At the HSE06 ΔSCF on r2SCAN geometries level, an O atom (neighbours Zn at 1.94 Å (which has 4 O), Zn at 1.98 Å (4 O), Zn at 1.99 Å (5 O), Zn at 2.15 Å (4 O); 3.55 Å from the defect) at an O vacancy (charge 0; the missing O was bonded to 4 Zn; nearest metals Zn at 1.5 Å, Zn at 1.9 Å, Zn at 2.2 Å, Zn at 2.3 Å and Zn at 3.3 Å) in amorphous indium-zinc oxide (1:3 In:Zn) (remark: not checked against measurements; a learned potential made the glass; includes a lasting rearrangement of the glass) shows a core-level O 1s binding-energy shift (relative to its element's mean in the defect-free film) of -0.22 eV.